First-principles data

SiO2 (amorphous, OH coverage 4.1 nm⁻²), reaction O-H* + O-As(NMe2)2* → (O)2As(NMe2)* + HNMe2 (later ligand exchange; following O-H* + As(NMe2)3 → O-As(NMe2)2* + HNMe2; the grafted As is bonded to one O of the surface), cell area 1.45 nm²
functional: r2SCAN+rVV10
remark: one patch of a glass that a learned potential made; the saddle covers only part of the step
change in the cell's outward dipole (at the transition state, from the surface before the step): 0.36 e Å

In on the As site near the interface of HfO2 on In-terminated InAs(001), 1.1 Å into the InAs from interface 2, the lower cation-terminated (001) face of InAs against HfO2, at a site bonded to 4 In
functional: hybrid DFT (HSE06)
remark: one site in one model; one charge is only metastable; this method missed its lab check
vertical level above valence band of InAs (charge -1 to -2): 1.05 eV
relaxation energy after the vertical transition (charge -1 to -2): 0.30 eV
vertical level above valence band of InAs (charge -2 to -1): 0.48 eV
relaxation energy after the vertical transition (charge -2 to -1): 0.27 eV
mass-weighted displacement ΔQ between the charge states (-1/-2): 3.8 amu^½ Å

atomic I adsorbed on Ni/Si-terminated NiSi(111) precovered with 0.6 iPr-dad per nm², 1.54 nm² cell, iPr-dad: 1,4-diisopropyl-1,4-diazabutadiene
functional: rev-vdW-DF2
net Bader charge on the adsorbate: -0.48 e
work function change on adsorption: 0.16 eV
highest harmonic wavenumber of the adsorbate: 125 cm-1

a-InGaZnO (In:Ga:Zn = 2:1:1), O atom (bonded to 3 In and 1 Zn; 3.81 Å from the defect) at interstitial H (charge -1; as a hydroxyl; nearest metals Ga at 2.2 Å, Zn at 2.3 Å, In at 2.4 Å, In at 3.0 Å and In at 3.0 Å)
functional: DFT (r2SCAN)
remark: not checked against measurements; a learned potential made the glass; it may ionize in a larger cell; metals trap two of the electrons, and in HSE06 such forms are almost never as stable as charge +1; without the cell's charged background, about 0.2 eV higher per unit of positive charge; with the core hole its sign may differ
initial-state O 1s binding-energy shift (relative to its element's mean in the defect-free film): -0.83 eV
initial-state O 1s binding-energy shift (relative to the same atom without the defect): 0.08 eV

amorphous In-Ga-Zn oxide (In:Ga:Zn = 3:2:1), O atom (bonded to 1 In and 2 Ga; 2.98 Å from the defect) at interstitial H (charge -1; as a hydroxyl; nearest metals Ga at 2.6 Å, In at 2.7 Å, In at 2.8 Å, In at 3.0 Å and In at 3.4 Å)
functional: HSE06 on r2SCAN geometries
remark: such values missed their lab check; a learned potential made the glass; it may ionize in a larger cell; metals trap two of the electrons, and in HSE06 such forms are almost never as stable as charge +1; the sign means little, as η is near 1
quadrupole coupling C_Q of ¹⁷O: 4.16 MHz

an O vacancy near the interface of ZrO2/SiO2 on Si(001), 2.8 Å into the amorphous ZrO2 from interface 3, the second interface of SiO2 with ZrO2, at a site bonded to 4 Zr
functional: HISS
remark: one site in one model; shallow levels aren't counted; the defect moves or rebonds away from this site; a lower structure may be missing
stable charge with the Fermi level at the VBM of Si: 2 e
stable charge with the Fermi level at the CBM of Si: 0.00 e

hydroxylated monoclinic HfO2(001) surface (7.6 bridging OH/nm²), surface Hf atom (bonded to 6 O, and to N of the adsorbate; 1.1 Å below the adsorbate-free surface's top heavy atom; one of 2 alike) beside the adsorbed product of the step O-H* + Ta(NMe2)5 → O-Ta(NMe2)4* + HNMe2, coverage = 0.95/nm2
functional: HSE06 ΔSCF on r2SCAN+rVV10 geometries
remark: its lab check passed, but had no case like this; the product may have lower forms; less sure for a transition metal in a compound
core-level Hf 4f7/2 binding-energy shift (relative to the substrate's own line): -0.21 eV

amorphous InGaZnO4 (cooled at 3 K/ps), O atom (neighbours Ga at 1.96 Å (which has 5 O), In at 2.16 Å (6 O), In at 2.21 Å (6 O), In at 2.26 Å (5 O)), defect-free, quenched sample 6, 1 eV broadening, energy scale calibrated to ZnO's measured peak
functional: r2SCAN with half a core hole
remark: such values missed their lab check; a learned potential made the glass
onset of the O K-edge absorption (where the cross-section reaches 0.25 Mb): 531.98 eV
centroid of the O K-edge absorption (over 528 to 548 eV): 538.66 eV
peak energy of the O K-edge absorption (1st of 3 peaks): 533.9 eV
peak energy of the O K-edge absorption (2nd of 3 peaks): 537.2 eV
peak energy of the O K-edge absorption (3rd of 3 peaks): 541.6 eV

gaseous AlF3(OMe2), name: (dimethyl ether)trifluoroaluminium
functional: G0W0@ωB97X-D3(BJ)//ωB97X-D3(BJ)
remark: not checked against measurements
binding energy of occupied level 2 (counted from the highest, with levels of like energy grouped): 13.9 eV
binding energy of occupied level 3 (counted from the highest, with levels of like energy grouped): 14.4 eV
binding energy of occupied level 4 (counted from the highest, with levels of like energy grouped): 14.7 eV
binding energy of occupied level 5 (counted from the highest, with levels of like energy grouped): 15.1 eV
binding energy of occupied level 6 (counted from the highest, with levels of like energy grouped): 15.5 eV
binding energy of occupied level 7 (counted from the highest, with levels of like energy grouped): 15.6 eV

amorphous In-Zn oxide (In:Zn = 1:5), O atom (bonded to 4 Zn; 3.26 Å from the defect) at an O vacancy (charge 0; the missing O was bonded to 2 In and 2 Zn; nearest metals In at 1.2 Å, Zn at 2.0 Å, In at 2.5 Å, Zn at 2.7 Å and Zn at 3.6 Å)
functional: LAK on r2SCAN geometries
remark: such values missed their lab check; a learned potential made the glass
quadrupole coupling C_Q of ¹⁷O: 1.74 MHz

surface reaction Hf(NH2)F2(ads) → Hf(HF)(NH)F(ads) on HfN(100) with Hf/N termination
functional: RPBE//rev-vdW-DF2
remark: no saddle, and the path may rise further
energy of the proposed path's top above the adsorbed reactant: 2.90 eV

bare MgO(100), surface Mg atom (bonded to 5 O, and to Al of the adsorbate; 0.1 Å below the adsorbate-free surface's top heavy atom; one of 2 alike) beside the adsorbed product of the step AlMe3 → AlMe2* + Me*, coverage 0.71 per nm²
functional: PBEsol ΔSCF on r2SCAN+rVV10 geometries
remark: its lab check passed, but had no case like this; its calibration, in a metal, may not carry over; the product may have lower forms
core-level Mg 2p3/2 binding energy (from the vacuum level of the adsorbate-free surface, calibrated to one measured line): 53.44 eV